DFT results

Formula	Symmetry	Case	experiment	Theory	Remark	Result
monoclinic Dy6CdTiO12	Cm, No. 8	-	-	HSE06	4f levels left out	calculated minimum direct energy gap 4.95 eV; bandgap calculated with spin–orbit coupling (SOC) 4.81 eV
HgCdIn4Se8	F-43m	temperature: 600, bands: hse06, carriers: holes, doping: 19	-	strained cells' levels (r2SCAN, without spin-orbit coupling)	-	hole deformation potential 1.1 eV
tetragonal ordered Hg0.25Zn0.75Te(102) surface	I-42m, No. 121	-	-	r2SCAN+rVV10	-	E_vac − E_VBM 5.3 eV
Ag2GaBSe4	I-4	-	-	r2SCAN	-	K0 66 GPa
zinc-blende GaSb	-	-	band gap 0.68 eV (sphalerite, 298 K), density 5.613 g/cm³ (cubic, 298 K)	HSEsol	-	calculated minimum direct energy gap 0.89 eV; calculated density 5.67 g/cm³; energy above the convex hull of competing phases -228 meV atom⁻¹
trigonal Ta5Se8	P-3m1, No. 164	-	-	r2SCAN, for the best-conducting or the mean polarisation	above a zero of ε1 at 2.49 eV that is too damped to count	lowest plasmon energy (best-conducting or mean polarization) 21.80 eV
tetragonal NaPd3Hg5	P4/nmm, No. 129	-	-	r2SCAN	-	heat of formation -0.2 eV/atom
Li3Ag2Zn4	P-3m1	-	-	r2SCAN	-	calculated density 6.24 g/cm³; energy above the convex hull of competing phases 8 meV atom⁻¹; cohesive energy 1.99 eV/atom; electronic density of states at the Fermi level N(EF) 0.26 per eV per atom
Cu2NiO3	Pmmn	-	-	HSE06	-	HSE06 maximum zone-center phonon frequency without the non-analytical term correction 587 cm⁻¹; HSE06 IIR of the most intense line 1209 km/mol per formula unit; total IR intensity per unit volume (HSE06) 52.36 km/mol per Å³; fraction of the total IR intensity in the strongest line (HSE06) 39 %; frequency ω of the mode with the highest IR intensity at the HSE06 level 458 cm⁻¹
OsRh3In4	Im-3m	-	-	r2SCAN+rVV10	-	rigidity modulus 86 GPa; elastic modulus 224 GPa
orthorhombic WIrPt	Imm2, No. 44	-	-	r2SCAN	-	K0 333 GPa
tetragonal Sc2ZnC2	I4/mmm, No. 139	-	-	HSE06	-	calculated density 4.29 g/cm³; energy above the convex hull of competing phases 141 meV atom⁻¹